* Si-I, Ir interstitial defect, charge 0, spin 1/2, about Cs symmetry, nucleus: Si with 4 Si at 2.33 to 2.53 Å and 1 Ir at 2.38 Å, 4.69 Å from the atom with the most spin: PBEsol on HSE06 geometries net spin on the atom (in its Voronoi cell) 0.089 electrons